DFT results

compound, space group, case, theory, remark, result
Co-Ag-Ni-Ga compound CoAgNi4Ga2, I4/mmm, -, HSE06, -, ΔEf -0.16 eV/atom
rubidium indium lanthanum iodide Rb2InLaI6, R3, at a pressure of 1 GPa, PBEsol, -, atomic volume 43.9 Å³ per atom
Ti3Ru2CoAl3, P-62m, -, r2SCAN, -, density 6.172 g/cm^3; mean nearest-neighbor separation 2.539 Å; a 7.077 Å; c 3.012 Å; ⟨d⟩ from the Ru site to its 11 NNs 2.714 Å
Al7GaP3As4Sb, Pm, -, PBEsol, -, ΔEf -0.41 eV/atom
In3BN4, P-43m, -, HISS, without LO-TO splitting, highest Γ-point phonon frequency 728 cm⁻¹
CsNaZnS2, I-4m2, -, LDA+U, -, Debye temperature ΘD from the average sound velocity 245.4 K
Mg-Cu-Al-Zn compound Mg8Cu2AlZn, P422, -, LAK, doubtful: it includes the strain energy of another functional's geometry, ΔEf -0.05 eV/atom
magnesium aluminum niobium oxide Mg2AlNbO6, R3, -, r2SCAN, -, Debye temperature ΘD from the average sound velocity 758.9 K